Computed values

According to r2SCAN+rVV10, a full inhibitor layer of acetylacetone (enol) (bound by Hacac → C5H7O2* + ½ H2) on bare Ru(0001) surface (1.57 nm² surface unit cell, packing density 2.5 molecules/nm²) has a diameter of the widest opening once the most weakly held molecule is removed of 3.9 Å, a fraction of the surface covered by the molecules' van der Waals spheres of 0.89, a diameter of the widest opening of 1.5 Å and a mean height of the molecules' top atoms above the surface of 4.5 Å. According to r2SCAN+rVV10, a full inhibitor layer of butanal (bound by butanal → C4H7O* + ½ H2) on bare Mo(110) surface (1.54 nm² surface unit cell, packing density 5.9 molecules/nm²) has a diameter of the widest opening once the most weakly held molecule is removed of 0.4 Å, a fraction of the surface covered by the molecules' van der Waals spheres of 1, a diameter of the widest opening of 0.3 Å and a mean height of the molecules' top atoms above the surface of 5.9 Å. According to r2SCAN+rVV10, a full inhibitor layer of butyltrihydroxysilane (bound by Si(nBu)(OH)3 → SiC4H11O3* + ½ H2) on clean (100) surface of TiN (1.78 nm² surface unit cell, packing density 5.6 molecules/nm²) (remark: its electronic state is in doubt) has a diameter of the widest opening once the most weakly held molecule is removed of 1.0 Å, a fraction of the surface covered by the molecules' van der Waals spheres of 1, a diameter of the widest opening of 0.0 Å and a mean height of the molecules' top atoms above the surface of 8.9 Å. According to r2SCAN+rVV10, a full inhibitor layer of tris(dimethylamino)(methyl)silane (bound by SiMe(NMe2)3 + H* → SiC5H15N2* + C2H7N) on non-crystalline SiO2 with 4.1 surface OH groups per square nanometer (1.45 nm² surface unit cell, packing density 1.4 molecules/nm²) (remark: one patch of a glass that a learned potential made; the slab has a lower form) has a diameter of the widest opening once the most weakly held molecule is removed of 8.2 Å, a fraction of the surface covered by the molecules' van der Waals spheres of 0.59, a diameter of the widest opening of 4.5 Å and a mean height of the molecules' top atoms above the surface of 4.0 Å. At the r2SCAN+rVV10 level, a full inhibitor layer of CF3COOH (bound by CF3COOH + OH* → C2O2F3* + H2O) on non-crystalline Al2O3 with 7.2 surface OH groups per square nanometer (1.11 nm² surface unit cell, packing density 3.6 molecules/nm²) (remark: one patch of a glass that a learned potential made; the slab has a lower form) shows a diameter of the widest opening once the most weakly held molecule is removed of 5.3 Å, a fraction of the surface covered by the molecules' van der Waals spheres of 0.73, a diameter of the widest opening of 2.9 Å and a mean height of the molecules' top atoms above the surface of 2.9 Å. According to r2SCAN+rVV10, a full inhibitor layer of ethanol (bound by EtOH → C2H5O* + ½ H2) on bare Cu(111) (1.48 nm² cell, 4.7 molecules per nm²) has a diameter of the widest opening once the most weakly held molecule is removed of 2.9 Å, a fraction of the surface covered by the molecules' van der Waals spheres of 0.85, a diameter of the widest opening of 1.5 Å and a mean height of the molecules' top atoms above the surface of 4.3 Å.